Calculated properties

compound & symmetry & system & theory & remark & surface energy [J/m2] \\
\hline
TaFe2Ru9Ga2Al4 & P-1 & (1-10) surface & r²SCAN & - & 2.62 \\
N4Nb2Y & Cmcm & (1 1 0) face & r²SCAN & - & 1.52 \\
AlLuO3 & Ia-3 & (1 0 0) face & r²SCAN & may be polar & 2.28 \\
O4TiZr & P21 & (1 0 -1) face & r²SCAN+rVV10 & - & 1.38 \\
Br4Sb & P-43m & (2 1 1) face & r²SCAN+rVV10 & - & 0.08 \\
C2S3Sc5 & R-3m & (10-17) face & r²SCAN & - & 1.18 \\
LiN6TaZr3 & C2 & (1 1 -1) face & r²SCAN & - & 1.11 \\
C7Cr9N2 & P-6m2 & (11-20) face, NM calculation & r²SCAN & - & 3.72 \\
Hg2K & Imma & (1 1 2) face & r²SCAN & - & 0.28 \\
C3Nb2Ti & P-3m1 & (01-12) face & r²SCAN & - & 1.63 \\
AlGdO3 perovskite & Pnma & (1 2 1) face & r²SCAN & - & 1.58 \\
AgPS4Zn & I-4 & (1 2 3) face & r²SCAN+rVV10 & - & 0.51 \\